Calculated properties

[scalar-relativistic LDA] isolated system of two neutral selenium atoms, lowest potential curve found, separated-atom asymptote set to zero (remark: not checked against measurements): interatomic potential at 2 Å = -4.534 eV
[scalar-relativistic PBE0] an isolated pair of neutral Cl and Ca atoms, lowest electronic state found, relative to the separate atoms (remark: not checked against measurements): interatomic potential at 1.6 Å = 6.141 eV, interatomic potential at 1.8 Å = 0.052 eV, interatomic potential at 2 Å = -2.881 eV
[scalar-relativistic ωB97M-V] an isolated pair of neutral Zn and Cd atoms, lowest electronic state found, relative to the separate atoms (remark: not checked against measurements; the basis may hold a barely bound electron too tightly): interatomic potential at 0.3 Å = 8968.1 eV
[scalar-relativistic MP2] an isolated pair of neutral Zr and Hg atoms, lowest electronic state found, relative to the separate atoms (remark: not checked against measurements): interatomic potential at 1.5 Å = 33.84 eV, interatomic potential at 1.6 Å = 23.05 eV, interatomic potential at 1.8 Å = 10.69 eV, interatomic potential at 2 Å = 4.802 eV, interatomic potential at 2.2 Å = 1.978 eV, interatomic potential at 2.4 Å = 0.682 eV
[scalar-relativistic r2SCAN] isolated neutral N–Zn diatomic system, lowest potential curve found, separated-atom asymptote set to zero (remark: not checked against measurements): interatomic potential at 0.9 Å = 47.54 eV, interatomic potential at 1 Å = 29.38 eV, interatomic potential at 1.1 Å = 17.67 eV, interatomic potential at 1.2 Å = 10.27 eV, interatomic potential at 1.3 Å = 5.715 eV, interatomic potential at 1.4 Å = 2.993 eV
[scalar-relativistic LDA] an isolated pair of neutral W and Au atoms, lowest electronic state found, relative to the separate atoms (remark: not checked against measurements; lacks spin-orbit coupling, which matters here): interatomic potential at 1.1 Å = 189.3 eV, interatomic potential at 1.2 Å = 117.7 eV, interatomic potential at 1.3 Å = 73.54 eV, interatomic potential at 1.4 Å = 45.70 eV, interatomic potential at 1.5 Å = 28.00 eV, interatomic potential at 1.6 Å = 16.58 eV
[scalar-relativistic ωB97M-V] isolated neutral Co–Zr diatomic system, lowest potential curve found, separated-atom asymptote set to zero (remark: not checked against measurements): interatomic potential at 1.2 Å = 32.67 eV, interatomic potential at 1.3 Å = 17.99 eV, interatomic potential at 1.4 Å = 9.234 eV, interatomic potential at 1.5 Å = 4.210 eV, interatomic potential at 1.6 Å = 1.470 eV, interatomic potential at 1.8 Å = -0.507 eV
[scalar-relativistic ωB97M-V] isolated system of two neutral silicon atoms, lowest potential curve found, separated-atom asymptote set to zero (remark: not checked against measurements): interatomic potential at 0.9 Å = 75.85 eV, interatomic potential at 1 Å = 51.03 eV, interatomic potential at 1.1 Å = 34.59 eV, interatomic potential at 1.2 Å = 23.08 eV, interatomic potential at 1.3 Å = 14.77 eV, interatomic potential at 1.4 Å = 8.776 eV
[scalar-relativistic CCSD(T)] isolated neutral N–Mg diatomic system, lowest potential curve found, separated-atom asymptote set to zero (remark: not checked against measurements): interatomic potential at 0.7 Å = 82.33 eV, interatomic potential at 0.8 Å = 53.03 eV, interatomic potential at 0.9 Å = 35.76 eV, interatomic potential at 1 Å = 24.53 eV, interatomic potential at 1.1 Å = 16.68 eV, interatomic potential at 1.2 Å = 11.07 eV
[scalar-relativistic r2SCAN] isolated neutral Co–Pd diatomic system, lowest potential curve found, separated-atom asymptote set to zero (remark: not checked against measurements; r2SCAN's free Co atom has a configuration that isn't the lowest in CCSD(T)): interatomic potential at 1.5 Å = 9.069 eV, interatomic potential at 1.6 Å = 4.574 eV, interatomic potential at 1.8 Å = -0.229 eV, interatomic potential at 2 Å = -2.013 eV
[scalar-relativistic Hartree-Fock] isolated neutral He–Sc diatomic system, lowest potential curve found, separated-atom asymptote set to zero (remark: not checked against measurements): interatomic potential at 1.2 Å = 8.035 eV, interatomic potential at 1.3 Å = 5.475 eV, interatomic potential at 1.4 Å = 3.775 eV, interatomic potential at 1.5 Å = 2.661 eV, interatomic potential at 1.6 Å = 1.937 eV, interatomic potential at 1.8 Å = 1.153 eV
[scalar-relativistic PBE0] isolated neutral Ni–Cu diatomic system, lowest potential curve found, separated-atom asymptote set to zero (remark: not checked against measurements): interatomic potential at 0.25 Å = 8541.1 eV, interatomic potential at 0.3 Å = 5530.5 eV, interatomic potential at 0.35 Å = 3788.6 eV, interatomic potential at 0.4 Å = 2572.1 eV, interatomic potential at 0.45 Å = 1757.3 eV, interatomic potential at 0.5 Å = 1231.3 eV
[scalar-relativistic r2SCAN] isolated neutral Mg–Sc diatomic system, lowest potential curve found, separated-atom asymptote set to zero (remark: not checked against measurements): interatomic potential at 1 Å = 70.99 eV, interatomic potential at 1.1 Å = 47.95 eV, interatomic potential at 1.2 Å = 32.12 eV, interatomic potential at 1.3 Å = 21.80 eV, interatomic potential at 1.4 Å = 15.14 eV, interatomic potential at 1.5 Å = 10.80 eV
[scalar-relativistic Hartree-Fock] isolated neutral N–Bi diatomic system, lowest potential curve found, separated-atom asymptote set to zero (remark: not checked against measurements): interatomic potential at 0.5 Å = 956.8 eV, interatomic potential at 0.6 Å = 542.8 eV, interatomic potential at 0.7 Å = 321.8 eV
[scalar-relativistic PBE0] isolated neutral Ge–Ta diatomic system, lowest potential curve found, separated-atom asymptote set to zero (remark: not checked against measurements; lacks spin-orbit coupling, which matters here): interatomic potential at 1 Å = 176.1 eV, interatomic potential at 1.1 Å = 110.9 eV, interatomic potential at 1.2 Å = 70.26 eV, interatomic potential at 1.3 Å = 44.74 eV, interatomic potential at 1.4 Å = 28.52 eV, interatomic potential at 1.5 Å = 17.86 eV
[scalar-relativistic r2SCAN] isolated neutral Y–In diatomic system, lowest potential curve found, separated-atom asymptote set to zero (remark: not checked against measurements): interatomic potential at 0.7 Å = 959.2 eV, interatomic potential at 0.8 Å = 574.7 eV, interatomic potential at 0.9 Å = 351.9 eV, interatomic potential at 1 Å = 223.9 eV, interatomic potential at 1.1 Å = 147.4 eV, interatomic potential at 1.2 Å = 99.41 eV
[scalar-relativistic CCSD(T)] isolated neutral Ge–Xe diatomic system, lowest potential curve found, separated-atom asymptote set to zero (remark: not checked against measurements): interatomic potential at 0.7 Å = 840.6 eV, interatomic potential at 0.8 Å = 512.4 eV, interatomic potential at 0.9 Å = 316.3 eV, interatomic potential at 1 Å = 201.9 eV, interatomic potential at 1.1 Å = 133.8 eV, interatomic potential at 1.2 Å = 91.10 eV
[scalar-relativistic LDA] an isolated pair of neutral Mg and Co atoms, lowest electronic state found, relative to the separate atoms (remark: not checked against measurements): interatomic potential at 0.15 Å = 10941.0 eV, interatomic potential at 0.2 Å = 6237.0 eV, interatomic potential at 0.25 Å = 3956.2 eV, interatomic potential at 0.3 Å = 2633.9 eV, interatomic potential at 0.35 Å = 1768.2 eV, interatomic potential at 0.4 Å = 1221.6 eV
[scalar-relativistic PBE0] isolated neutral Sr–Hf diatomic system, lowest potential curve found, separated-atom asymptote set to zero (remark: not checked against measurements; lacks spin-orbit coupling, which matters here): interatomic potential at 1.8 Å = 9.159 eV, interatomic potential at 2 Å = 4.312 eV, interatomic potential at 2.2 Å = 2.055 eV, interatomic potential at 2.4 Å = 0.989 eV, interatomic potential at 2.6 Å = 0.273 eV, interatomic potential at 2.8 Å = -0.135 eV
[scalar-relativistic CCSD(T)] isolated neutral Ir–Au diatomic system, lowest potential curve found, separated-atom asymptote set to zero (remark: not checked against measurements; lacks spin-orbit coupling, which matters here): interatomic potential at 2.4 Å = -2.015 eV
[scalar-relativistic MP2] isolated neutral Si–Co diatomic system, lowest potential curve found, separated-atom asymptote set to zero (remark: not checked against measurements; less sure, as one determinant describes the pair poorly): interatomic potential at 1.8 Å = -0.677 eV, interatomic potential at 2 Å = -1.508 eV
[scalar-relativistic LDA] an isolated pair of neutral Ru and In atoms, lowest electronic state found, relative to the separate atoms (remark: not checked against measurements): interatomic potential at 2.4 Å = -3.019 eV
[scalar-relativistic MP2] isolated neutral As–Ir diatomic system, lowest potential curve found, separated-atom asymptote set to zero (remark: not checked against measurements; lacks spin-orbit coupling, which matters here): interatomic potential at 1.6 Å = 5.349 eV, interatomic potential at 1.8 Å = -2.381 eV, interatomic potential at 2 Å = -4.786 eV
[scalar-relativistic r2SCAN] isolated neutral C–Ru diatomic system, lowest potential curve found, separated-atom asymptote set to zero (remark: not checked against measurements): interatomic potential at 0.15 Å = 8712.1 eV, interatomic potential at 0.2 Å = 5136.0 eV, interatomic potential at 0.25 Å = 3266.0 eV, interatomic potential at 0.3 Å = 2144.6 eV, interatomic potential at 0.35 Å = 1454.7 eV, interatomic potential at 0.4 Å = 1019.8 eV